Calculated properties

[transition-state theory on ωB97M-V//r²SCAN+rVV10] amorphous SiO2 with 4.1 OH per 100 Å² of surface, reaction O-H* + Ru(EtCp)2 → O-Ru(EtCp)* + EtCpH (Ru(EtCp)2 = bis(ethylcyclopentadienyl)ruthenium) at a full inhibitor layer of benzotriazole (bound by benzotriazole + OH* → C6H4N3* + H2O; 2.1 per nm²), 1.45 nm² cell, gas at 10 Pa (remark: not checked against measurements; an unconfirmed saddle; one patch of a glass that a learned potential made; the slab has a lower form; with estimated vibrations): Arrhenius activation energy of the surface reaction starting from the adsorbed state at 250 °C = 2.76 eV, log10 of the rate constant from the adsorbed state in s⁻¹ at 250 °C = -15.6, log10(k_rev/s⁻¹) at 250 °C = 4.9, log10 γ (γ = reaction probability per collision) at 250 °C = -23.4
[HSE06 on r²SCAN geometries] amorphous InGaZnO4 cooled from the melt at 3 K/ps, Zn atom (bonded to 4 O at 1.93 to 2.00 Å), defect-free, quenched sample 4 (remark: such values missed their lab check; a learned potential made the glass): ⁶⁷Zn quadrupole coupling C_Q (eQV_zz/h) = -21.6 MHz